Calculated properties

amorphous InGaZnO4 of low density (4.75 g/cm³), Ga atom (bonded to 4 O; 3.17 Å from the defect) at interstitial H (charge -1; as H on metal; nearest metals Ga at 1.5 Å, In at 3.0 Å, Ga at 3.2 Å, Ga at 3.4 Å and Ga at 3.5 Å) by HSE06 on r2SCAN geometries (remark: such values missed their lab check; a learned potential made the glass; usually not the lowest form at this charge) → ⁷¹Ga quadrupole coupling constant (C_Q) 24.4 MHz